Formula & Space group & System & Method & Remark & Result \\
\hline
L12 Co$_3$V & - & aluminum incorporated on the vanadium sublattice, 1 of 8 replaced & PBEsol & - & density of states within about 0.4 eV of the Fermi level 1.102 states/eV per atom \\
Ba$_2$CPNBr$_2$ & #8 & - & PBEsol & - & static dielectric constant 9.3 \\
Ni$_2$Pt$_4$CoFe & #139 & - & PBEsol & without LO-TO splitting & highest zone-center phonon 265 cm⁻¹ \\
CrMg$_2$SrN$_4$ (110) surface & #31 & 8.8 Å slab & r2SCAN+rVV10 & - & ionization energy 2.89 eV \\
ZnMgSe$_2$ & #122 & - & PET-OMat-S (machine-learned potential) & - & elastic constant C44 29.17 GPa; Poisson's ratio (Hill average) 0.315; longitudinal speed of sound in a polycrystal 4.383 km/s; transverse speed of sound in a polycrystal 2.280 km/s; elastic Debye temperature 258.8 K \\
Cr$_3$Ag$_3$Rb$_6$Se$_2$Cl$_{16}$ & #1 & pair in the far arrangement & PBEsol+U & - & largest spin moment on one atom 3.107 μB \\
FeMnSi (10$\bar{1}$0) surface & #189 & 5.5 Å slab & r2SCAN & - & work function 4.44 eV \\
HfZr2N3 & P-6m2 & neutral Zr vacancy (site 2 of 3), 48-atom cell & HSEsol & - & density of states within about 0.4 eV of the Fermi level 0.208 states/eV per atom \\
corundum-type gallium(III) oxide & - & gold incorporated on the gallium sublattice, 1 of 16 replaced & MACE-MPA-0+D3(BJ) (machine-learned potential) & - & substitution energy 6.67 eV \\
LuSn2 & Cmcm & (001) surface, 8.5 Å film & BEEF-vdW & doubtful: it includes the strain energy of another functional's geometry & surface energy 0.82 J/m² \\
Ba2ScO4 & I4/mmm & - & MACE-MPA-0 (machine-learned potential) & - & elastic constant C44 31.02 GPa; Poisson's ratio (Hill average) 0.302; longitudinal speed of sound in a polycrystal 5.049 km/s; transverse speed of sound in a polycrystal 2.689 km/s; elastic Debye temperature 347.7 K \\
Ga$_2$CuTe$_4$ & - & film with its surfaces parallel to the (101) planes, thickness: approx. 10 Å, indexing: ordered cell, substitution: Se for outermost Te & PBEsol & - & calculated band gap 0.00 eV \\